Q: What does DFT (r2SCAN) give for Y3Rh2Si3 (space group Cmcm, no. 63)?
A: The resistivity times mean free path along worst axis is 39.5 ×10⁻¹⁶ Ω m².

Task: estimate the DFT (r2SCAN) result for TiFeAs (space group P-62m).
Answer: resistivity times mean free path along worst axis 54.8 ×10⁻¹⁶ Ω m²

Task: estimate the DFT (r2SCAN) result for NiPtSb4 (space group P2/m, no. 10).
Answer: resistivity times mean free path along worst axis 31.2 ×10⁻¹⁶ Ω m²

Q: What does DFT (r2SCAN) give for Sr2Pd4In3Sn (space group P-4m2, no. 115)?
A: The resistivity times mean free path along worst axis is 30.3 ×10⁻¹⁶ Ω m².

Task: estimate the DFT (r2SCAN) result for NbMn2Al5 (space group I4/mmm, no. 139).
Answer: resistivity times mean free path along worst axis 27.7 ×10⁻¹⁶ Ω m² and spin polarisation of current -8 %

Q: What does DFT (r2SCAN) give for SrSc2In9 (space group P4/mmm)?
A: The resistivity times mean free path along worst axis is 14.3 ×10⁻¹⁶ Ω m².

Task: estimate the DFT (r2SCAN) result for PrCuIn (space group P-62m, no. 189).
Answer: resistivity times mean free path along worst axis 35.8 ×10⁻¹⁶ Ω m²

Task: estimate the DFT (r2SCAN) result for La2YPd2AgIn3 (space group Amm2, no. 38).
Answer: resistivity times mean free path along worst axis 42.5 ×10⁻¹⁶ Ω m²

Q: What does r2SCAN+rVV10 give for La2MgN (space group R3m, no. 160)?
A: The resistivity times mean free path along worst axis is 67.1 ×10⁻¹⁶ Ω m² and the spin polarisation of current is -27 %.

Task: estimate the DFT (r2SCAN) result for Mo2Co3Ir3 (space group P-6m2, no. 187).
Answer: resistivity times mean free path along worst axis 16.9 ×10⁻¹⁶ Ω m² and spin polarisation of current 0.0 %

Task: estimate the DFT (r2SCAN) result for V4Mo3Rh (space group Pmmm, no. 47).
Answer: resistivity times mean free path along worst axis 11.2 ×10⁻¹⁶ Ω m²

Task: estimate the DFT (r2SCAN) result for Ca3Mg4Zn4 (space group Immm, no. 71).
Answer: resistivity times mean free path along worst axis 21.1 ×10⁻¹⁶ Ω m²

Q: What does DFT (r2SCAN) give for ZrRh5P (space group P4/mmm)?
A: The resistivity times mean free path along worst axis is 12.4 ×10⁻¹⁶ Ω m².

Task: estimate the DFT (r2SCAN) result for rammelsbergite (NiAs2).
Answer: resistivity times mean free path along worst axis 18.7 ×10⁻¹⁶ Ω m²

Task: estimate the DFT (r2SCAN) result for PdIn3Sn (space group C2/m).
Answer: resistivity times mean free path along worst axis 16.5 ×10⁻¹⁶ Ω m²

Q: What does DFT (r2SCAN) give for Co2Ge (space group Pnma, no. 62)?
A: The resistivity times mean free path along worst axis is 21.5 ×10⁻¹⁶ Ω m² and the spin polarisation of current is 42 %.

Q: What does DFT (r2SCAN) give for CaSc2Ga3 (space group P4/mmm, no. 123)?
A: The resistivity times mean free path along worst axis is 39.9 ×10⁻¹⁶ Ω m².

Task: estimate the DFT (r2SCAN) result for CaMgAuAl (space group Cmc21).
Answer: resistivity times mean free path along worst axis 22.1 ×10⁻¹⁶ Ω m²

Q: What does DFT (r2SCAN) give for Cu6Au5In (space group Cmmm, no. 65)?
A: The resistivity times mean free path along worst axis is 9.88 ×10⁻¹⁶ Ω m².

Task: estimate the DFT (r2SCAN) result for PdRu2O6 (space group P321, no. 150).
Answer: resistivity times mean free path along worst axis 116 ×10⁻¹⁶ Ω m² and spin polarisation of current 75 %

Task: estimate the r2SCAN+rVV10 result for BaNbAs (space group P4/nmm, no. 129).
Answer: resistivity times mean free path along worst axis 160 ×10⁻¹⁶ Ω m²

Task: estimate the r2SCAN+rVV10 result for PdAuTe4 (space group P2/m, no. 10).
Answer: resistivity times mean free path along worst axis 17.9 ×10⁻¹⁶ Ω m²

Task: estimate the DFT (r2SCAN) result for La2AgAu4Ga3 (space group P-4m2).
Answer: resistivity times mean free path along worst axis 30.9 ×10⁻¹⁶ Ω m²

Task: estimate the DFT (r2SCAN) result for YMg3Ag (space group P2_1/m, no. 11).
Answer: resistivity times mean free path along worst axis 26.6 ×10⁻¹⁶ Ω m²

Q: What does DFT (r2SCAN) give for CaLaNi2Ga4 (space group Amm2, no. 38)?
A: The resistivity times mean free path along worst axis is 20.0 ×10⁻¹⁶ Ω m².

Q: What does DFT (r2SCAN) give for Sc2RuPt (space group P4/mmm, no. 123)?
A: The resistivity times mean free path along worst axis is 23.1 ×10⁻¹⁶ Ω m².

Task: estimate the DFT (r2SCAN) result for Nb4RhC2 (space group Cmcm, no. 63).
Answer: resistivity times mean free path along worst axis 27.3 ×10⁻¹⁶ Ω m²

Q: What does DFT (r2SCAN) give for SrRhPdGa2 (space group I-4m2)?
A: The resistivity times mean free path along worst axis is 19.3 ×10⁻¹⁶ Ω m².

Q: What does DFT (r2SCAN) give for WFeB (space group P-62m, no. 189)?
A: The resistivity times mean free path along worst axis is 37.6 ×10⁻¹⁶ Ω m².

Task: estimate the DFT (r2SCAN) result for IrPdPt6 (space group P4/mmm, no. 123).
Answer: resistivity times mean free path along worst axis 7.33 ×10⁻¹⁶ Ω m² and spin polarisation of current 2 %

Task: estimate the DFT (r2SCAN) result for TaV2B6 (space group P6/mmm, no. 191).
Answer: resistivity times mean free path along worst axis 8.97 ×10⁻¹⁶ Ω m²

Q: What does DFT (r2SCAN) give for Y2Rh2In (space group C2/c, no. 15)?
A: The resistivity times mean free path along worst axis is 33.9 ×10⁻¹⁶ Ω m².